Calculated properties

At the BEEF-vdW level, orthorhombic AlLaGe<sub>2</sub>(001) surface in Cmcm (9.4 Å film) (remark: doubtful) shows a density of states N(E) averaged over approximately E<sub>F</sub> ± 0.2 eV of 0.320 states/eV per atom.
According to AM05, a (001) thin film of SnNi<sub>5</sub>As<sub>2</sub> (about 11 Å thick (on the ordered crystal's own axes), with P for the outermost As) has a density of states N(E) averaged over approximately E<sub>F</sub> ± 0.2 eV of 0.656 states/eV per atom.
At the GGA-PBEsol level, orthorhombic Al<sub>6</sub>Ga<sub>2</sub>Co(001) surface in Immm (12.4 Å film) shows a density of states N(E) averaged over approximately E<sub>F</sub> ± 0.2 eV of 0.422 states/eV per atom.
At the HSE level, tetragonal Ni<sub>5</sub>Pt<sub>4</sub>Mn in P4/m shows a density of states N(E) averaged over approximately E<sub>F</sub> ± 0.2 eV of 0.453 states/eV per atom, a spin polarisation in the vicinity of the Fermi level of -41.07 % and a maximum local spin moment of 4.140 μ_B.